With RPBE//r2SCAN+rVV10, we obtain for the etch step (*N)2(*NH)SiCl + HF(g) + H2O(g) → (*N)2(*NH)SiF + HCl(g) + H2O(g) (HF replacing Cl, with H2O as the proton's relay) on β-Si3N4(0001) with 6.0 NH2 and 6.0 NH per nm² (1.50 nm² cell) (remark: r2SCAN+rVV10 missed its lab check on barriers) a reaction barrier measured from the adsorbed initial state of 1.46 eV, a saddle-point energy relative to the separated-reactant asymptote of 0.87 eV and a transition-state energy relative to the adsorbed products of 1.76 eV. With HSE06-D3(BJ)//r2SCAN+rVV10, we obtain for the reaction Ga(OCH3)2* + F* → Ga vacancy + GaF(OCH3)2(g) at a top Ga atom (originally bonded to 5 F) on 5-fold site on the GaF<sub>3</sub>(01-12) surface (surface area of 2.01 nm² per cell) (remark: not checked against measurements; a state may be metastable) an etch product desorption energy of 4.66 eV. Calculations on w-AlN:In with In at 8.33% of cation sites ((0001)-oriented film at +2% biaxial strain, single Al<sub>44</sub>In<sub>4</sub>N<sub>48</sub> special quasirandom structure) with r2SCAN meta-GGA (remark: not checked against measurements) yield a c-axis longitudinal acoustic velocity with piezoelectric stiffening of 9.88 km s⁻¹. With DD-r2SCAN + one-dimensional multiphonon theory with HSE06 coupling, we obtain for interstitial Co in zinc-blende SiGe (F-43m) (an ordered alloy, net spin 2 μB at charge +1 and 3 μB at charge 0) (remark: other routes probably dominate; such values missed their lab check badly, and real capture can be far faster) a direct NMP electron capture cross section, 300 K, charge state +1 of 1.1e-16 cm². With ωB97M-V//PBE0-D3(BJ), we obtain for gaseous Cr(CO)5(thf) (thf: tetrahydrofuran) a spin multiplicity of the lowest-energy spin state of 1. Calculations on the reaction Si-H* + HfBr4 → Si-HfBr3* + HBr (ligand exchange on a hydrogen-ended surface) on H-terminated Si(100)-(2×1) with one H per dimer atom (A = 1.18 nm² per surface cell) with transition-state theory on HSE06-D3(BJ)//r2SCAN+rVV10 (remark: not checked against measurements; the products lie above the transition state) yield a common logarithm of the rate constant in s⁻¹ for the adsorbed reactant to cross the barrier at 300 °C of -0.4 and a common logarithm of the rate constant in s⁻¹ for the adsorbed reactant to cross the barrier at 400 °C of 1.7. Calculations on the gas-phase dissociative electron attachment e⁻ + BH(OiPr) → B(OiPr) + H⁻ with r2SCAN-D4//ωB97X-D3(BJ) (remark: not checked against measurements) yield a thermochemical threshold E<sub>th</sub>(0 K) of 1.94 eV. With transition-state theory on optB88-vdW//r2SCAN+rVV10, we obtain for the reaction [C5H7O2]* + Ru(tmm)(CO)3 → [C5H7O2]Ru(tmm)(CO)2* + CO (Ru(tmm)(CO)3 = tricarbonyl(trimethylenemethane)ruthenium) at a full inhibitor layer of acetylacetone (enol) (bound by Hacac + OH* → C5H7O2* + H2O; 2.8 per nm²) on native copper oxide modeled as Cu<sub>2</sub>O(100) with 5.6 bridging OH nm⁻² (in-plane cell area 1.43 nm², pressure of the gas 10 Pa) (remark: not checked against measurements; an unconfirmed saddle; with estimated vibrations) an Arrhenius activation energy for reaction from the adsorbed state (250 °C) of 2.12 eV, a common logarithm of the forward reaction rate coefficient (per second, from the adsorbed state) at 250 °C of -8.1, a lg(k<sub>rev</sub>/s⁻¹), T = 250 °C of 4.7 and a base-10 logarithm of the reactive sticking coefficient, 250 °C of -21.3. Calculations on Be-substituted polar orthorhombic HfO<sub>2</sub> with Be on 3.12% of cation sites and 1.56% of the O sites vacant to compensate it ((001)-oriented film at 0% biaxial strain, single Hf<sub>31</sub>BeO<sub>63</sub> special quasirandom structure) with DFT-LDA (remark: not checked against measurements) yield an orientationally averaged static dielectric constant, clamped cell of 21.2, a clamped out-of-plane dielectric constant of the film (static) of 21.8, a mean electronic dielectric constant of 5.07, an ε<sub>11</sub>^S (static, a = long axis) of 18.8, a static dielectric constant along b at fixed strain of 23.2 and a clamped static relative permittivity along the polar axis c of 21.8. Calculations on interstitial P diffusion in periclase (MgO) (path: the lowest for long-range travel, charge +3) with DFT (PBEsol) (remark: not checked against measurements) yield an activation energy for migration of 1.65 eV. With ωB97M-V//ωB97X-D3(BJ), we obtain for SiH<sub>3</sub>⁻ loss from Si<sub>2</sub>H<sub>5</sub>⁻ to form SiH<sub>2</sub> in the gas phase (remark: not checked against measurements) an energy of dissociation at 0 K of 2.74 eV. With RPBE on rescaled r2SCAN geometries, we obtain for a substrate-free layer, 0.79 nm thick, parallel to the (101) plane of TiAl<sub>3</sub> (I4/mmm, No. 139) (D022 structure, 9 atomic layers, both faces Al-terminated and cut 0.87 Å above the next Al layer, 300 K, current along [1-1-1]) (remark: not checked against measurements) a ballistic conductance normalised to width of 3.82 G₀/nm, a Sharvin conductance per unit area of 0.372 ×10¹⁵ S/m², a ballistic conductance per unit area relative to bulk of 0.740 and a (σ/τ)/(σ/τ)_bulk at equal constant τ of 0.527. Calculations on an In atom (bonded to 5 O; 2.45 Å from the defect) at interstitial H (charge -1; as a hydroxyl; nearest metals In at 2.4 Å, In at 2.5 Å, In at 2.6 Å, Ga at 2.9 Å and In at 2.9 Å) in a-In-Ga-O (cation ratio In:Ga = 3:1) with r2SCAN meta-GGA (remark: not checked against measurements; a learned potential made the glass; it may ionize in a larger cell; metals trap two of the electrons, and in HSE06 such forms are almost never as stable as charge +1; without the cell's charged background, about 0.2 eV higher per unit of positive charge; with the core hole its sign may differ) yield an In 1s binding energy shift in the initial-state approximation, relative to the In mean in the pristine film of 0.07 eV and a ΔE<sub>B</sub>(In 1s, initial state) with respect to the same site in the defect-free cell of 0.13 eV. With rev-vdW-DF2, we obtain for Re/1H-TaS<sub>2</sub> monolayer with one upper-face S monovacancy (one Re atom, no substrate) (remark: not checked against measurements) an E<sub>b</sub>(top→bottom) through the sheet, referenced to the landing site of 2.17 eV and a through-sheet diffusion barrier from below, starting at the landing site of 2.28 eV. Calculations on a Si dangling bond (backed by three Si, a centre of the Pb family) near the interface of SiO<sub>2</sub> on Si(110) (Si side, 0.8 Å from interface 2, Fermi level at the top of the Si valence band, w.r.t. H<sub>2</sub> molecules) with r2SCAN meta-GGA (remark: one site in one model; not checked against measurements) yield an E<sub>f</sub> from the H-passivated site, q = +1 of 1.10 eV, an E<sub>f</sub> from the H-passivated site, q = 0 of 1.04 eV and an E<sub>f</sub> from the H-passivated site, q = -1 of 1.93 eV. With DFT-LDA, we obtain for Y-substituted polar orthorhombic Hf<sub>0.5</sub>Zr<sub>0.5</sub>O<sub>2</sub> with Y on 6.25% of cation sites and 1.56% of the O sites vacant to compensate it (ε = -1% (biaxial), (001) film, Hf<sub>15</sub>Zr<sub>15</sub>Y<sub>2</sub>O<sub>63</sub> SQS supercell, uniform P reversal along the tetragonal-mediated path) (remark: not checked against measurements) a switching barrier E<sub>b</sub> of 37.5 meV per formula unit, an energy of the switched state relative to the initial state, with the dopant sites unchanged of 15.7 meV per formula unit and a P<sub>s</sub> along c (ΔP/2) of 53.2 μC cm⁻². With HSE06 ΔSCF on r2SCAN+rVV10 geometries, we obtain for a C atom (bonded to 3 C and Hf; one of 2 alike) of intact adsorbed Hf(MeCp)2Me(OMe) on OH-terminated m-HfO<sub>2</sub>(-111) (terminal OH: 2.3 nm⁻², bridging OH: 2.3 nm⁻²) (adsorption density 0.76 nm⁻²) (remark: not checked against measurements) a core-level C 1s binding-energy shift (relative to C bonded to 3 C and Hf in gaseous Hf(MeCp)2Me(OMe)) of -0.28 eV. Calculations on the tetragonal P42/nmc phase of HfO<sub>2</sub> with Al (6.25% of cation sites) and Si (3.12% of cation sites), charge-balanced by vacancies on 1.56% of the O sublattice (0 GPa, Hf<sub>29</sub>Al<sub>2</sub>SiO<sub>63</sub> quasirandom supercell, single configuration) with r2SCAN+rVV10 (remark: the tetragonal cell is distorted, and is tetragonal only on average) yield an average transverse effective charge Z*<sub>T</sub> of Al of 3.26 e, an average transverse effective charge Z*<sub>T</sub> of Hf of 5.15 e, an average transverse effective charge Z*<sub>T</sub> of Si of 3.49 e and an average transverse effective charge Z*<sub>T</sub> of O of -2.53 e. Calculations on an isolated neutral Al–P atom pair (lowest electronic state found, relative to the separated-atom limit) with scalar-relativistic r2SCAN (remark: not checked against measurements) yield an interaction energy ΔE<sub>int</sub> at 0.4 Å of 952.2 eV, an interaction energy ΔE<sub>int</sub> at 0.45 Å of 736.1 eV, an interaction energy ΔE<sub>int</sub> at 0.5 Å of 549.4 eV, an interaction energy ΔE<sub>int</sub> at 0.6 Å of 308.7 eV, an interaction energy ΔE<sub>int</sub> at 0.7 Å of 183.4 eV and an interaction energy ΔE<sub>int</sub> at 0.8 Å of 115.2 eV. With r2SCAN+rVV10, we obtain for MgCp2 adsorbed on bare Mo(110) (molecular adsorbate, areal density 0.89 nm⁻²) (remark: this method missed its lab check; partly dissociated, with a bond stretched by over 18%) an E<sub>ad</sub> (negative values indicate attraction to the surface) of -2.78 eV. Calculations on the reaction O-H* + RuO4 → O-RuO3(OH)* on hydroxylated wurtzite ZnO(0001) (5.6 bridging OH/nm²) (A = 1.08 nm² per cell) with rev-vdW-DF2//r2SCAN+rVV10 (remark: r2SCAN+rVV10 missed its lab check on barriers; a higher saddle may lie on the way; includes a rearrangement of the surface; the path was followed in a higher electronic state; the polar slab has an unscreened field) yield an energy barrier with respect to the adsorbed state of 0.38 eV. Calculations on a surface O atom (bonded to H and Si, and to Al of the adsorbate; donating an H bond to Cl; level with the adsorbate-free surface's top heavy atom) beside the adsorbed product of the step Al-O-H* + HfCl4 → Al-O-HfCl3* + HCl (earlier: AlMe3 monomer binds at O-H and loses Me as CH4, then H2O replaces the grafted group's Me with OH, releasing CH4 (twice)) on silanol-terminated SiO<sub>2</sub> (α-cristobalite, (101) face) with 4.9 single ≡Si–OH sites per nm² (adsorption density 0.61 nm⁻²) with r2SCAN+rVV10 (remark: the product may have lower forms) yield a length of the O–H bond of 1.00 angstrom, a length of the O–Si bond of 1.68 angstrom, a substrate–adsorbate bond distance d(O–Al) of 1.93 angstrom and a H···Cl hydrogen-bond length (as donor) of 2.05 angstrom. With ωB97M-V//r2SCAN+rVV10, we obtain for HCl on the bare (001) surface of anatase TiO<sub>2</sub> (coverage 0.78 per nm², reacted: split into Cl (on Ti) and H (on O), 1 Cl-H bond opened) (remark: not checked against measurements; the real surface's reconstruction is left out; other products may be lower) an energy of reactive adsorption from the gas phase, negative for exothermic adsorption of -2.22 eV. Calculations on gaseous Si(OH)(OMe)3⁺ (doublet, cation of: hydroxytrimethoxysilane) with ωB97X-D3(BJ) yield a shortest Si–O bond length (central atom to ligand) of 1.579 angstrom, a maximum centre-to-ligand Si–O distance of 1.780 angstrom, a smallest O–Si–O bond angle of 96 degrees and a largest oxygen–silicon–oxygen bond angle of 118 degrees. With r2SCAN ΔSCF, we obtain for an O atom (neighbours Ga at 1.86 Å (which has 5 O), Ga at 1.87 Å (4 O), Ga at 1.90 Å (4 O); 2.38 Å from the defect) at an O vacancy holding one H (charge +1; as H on metal; the missing O was bonded to 4 Ga; nearest metals Ga at 1.8 Å, Ga at 2.1 Å, Ga at 2.2 Å, Ga at 2.3 Å and Ga at 3.4 Å) in amorphous Ga2O3 (remark: not checked against measurements; a learned potential made the glass; without the cell's charged background, about 0.2 eV higher per unit of positive charge) an O 1s core-level shift (CLS) from the mean O binding energy in the pristine film of 0.63 eV. With r2SCAN+rVV10//rev-vdW-DF2, we obtain for the SiHF<sub>3</sub>_ads → SiHF<sub>2</sub>_ads + F_ads step on the Ru/Si-terminated surface of CsCl-type RuSi(110) (remark: not checked against measurements; a pose with a barely broken bond is lower) a Δ<sub>r</sub>E for separately adsorbed species of -0.54 eV. Calculations on a C interstitial defect (C<sub>i</sub>) in monoclinic ZrO<sub>2</sub> (P2<sub>1</sub>/c, No. 14) (charge +3, spin 1/2, about C1 symmetry, nucleus: Zr with 7 O at 2.02 to 2.37 Å, 4.56 Å from the atom with the most spin) with r2SCAN on HSE06 geometries (remark: this charge is never the stable one; the isotropic part lacks core polarization; in a test radical the isotropic part was over 25% off the all-electron value) yield a ⁹¹Zr dipolar hyperfine term T (A∥ = a<sub>iso</sub> + 2T) of -0.94 MHz. Calculations on perovskite-structured LaScO<sub>3</sub> ((001)-oriented film under 0% biaxial strain, Pnma phase, pseudocubic axes with a ≤ b) with PBEsol on r2SCAN+rVV10 geometries (remark: not checked against measurements) yield an average Born effective charge of O along the a axis of -2.79 e, a mean oxygen dynamical effective charge along the b axis of -2.67 e and an average dynamical effective charge of oxygen in the c direction of -2.79 e. Calculations on gaseous Ru(NH3) (name: ammineruthenium) with ωB97X-D3(BJ) (remark: a ground state's spin is unsure) yield a ZPE of 1.006 eV, a smallest harmonic wavenumber of 245 cm^-1 and a largest harmonic wavenumber of 3612 cm^-1. With transition-state theory on CCSD(T)//PBE0-D3(BJ), we obtain for the gas-phase reaction SnBr4 + HF → SnFBr3 + HBr (remark: not checked against measurements; the barrier from the reactants' complex may be much higher) a log10 of the pseudo-first-order rate constant in s⁻¹ at 100 Pa of co-reactant and 200 °C of -6.0, a log10 of the pseudo-first-order rate constant in s⁻¹ at 100 Pa of co-reactant and 300 °C of -4.3 and a log10 of the pseudo-first-order rate constant in s⁻¹ at 100 Pa of co-reactant and 400 °C of -3.1. Calculations on polar orthorhombic (Pca21) HfO2 with Al on 12.5% of the cation sites and compensating vacancies on 3.12% of the O sites, with the dopants filling adjacent cation planes in turn, normal to the polar phase's a axis (stress-free, Hf28Al4O62 cell, uniform polarization reversal with the polar and spacer layers swapping roles) with DFT (PBEsol) (remark: the same calculation in r2SCAN+rVV10 missed its lab check; real films switch at far lower fields) yield an intrinsic coercive field from max. dE/dP along the path, forward switching of 10.0 MV/cm and an intrinsic coercive field from the maximum slope of the switching path, backward of 6.1 MV/cm. Calculations on a complex of an O interstitial and a H interstitial defect (O<sub>i</sub>–H<sub>i</sub>) in sapphire (Al<sub>2</sub>O<sub>3</sub>) (charge -1, C1 symmetry, local vibrational mode: the highest of 5, mainly a stretch of O-H) with HSE06 at r2SCAN's lattice (remark: rough, as the stretch pulls hard on its neighbours) yield a harmonic mode frequency ω (80-site supercell, Brillouin zone sampled at one point) of 3019 cm^-1.